DFT results

Compound; Symmetry; Case; Method; Remark; Result
platinum antimonide Pt₃Sb; #139; (112)-oriented surface, terminated by half a layer of Pt, with Pt beneath; r²SCAN; -; Δz of surface Pt (positive away from the slab center) -1.84 angstrom
YBiO3; Pnma; interstitial O; r2SCAN with HSE06 band edges; further charges may be stable; "ε(0/2-) − Ev 0.86 eV; Ec − ε(0/2-) 3.08 eV"
(Ta₀.₃₇₅V₀.₆₂₅)₂O₅; #15; statistically disordered mixed crystal; HSE; -; computed band gap including spin-orbit coupling 3.06 eV
AgCd3Br8; C2/m; -; r2SCAN+rVV10; -; "exfoliation energy 13.2 meV/Å²; exfoliation energy 60 meV atom⁻¹; depth of the monolayer valence band maximum below the vacuum level 6.97 eV; E_vac − E_CBM (monolayer) 6.84 eV"
Cl9 Na2 O2 Pr4; #11; (001)-oriented surface, Cl-terminated, with 2 Na beneath; r²SCAN; 4f levels left out; computed surface bandgap Eg 0.91 eV
silver scandium chromium oxide AgScCr₂O₈; #119; Ag vacancy diffusion, ion charge: 1, path: the easiest; HSE06 on a learned potential's paths; -; Em 1.42 eV
tetragonal BiOCl; P4/nmm; O vacancy; DD-RSH-CAM; further charges may be stable; "ε(2+/0) − Ev 2.83 eV; Ec − ε(2+/0) 1.23 eV"
calcium copper oxide CaCu₂O₄; #88; (110)-oriented surface, terminated by half a layer of Ca, with O beneath, from the bulk band edges; HSE; -; ionisation energy 7.01 eV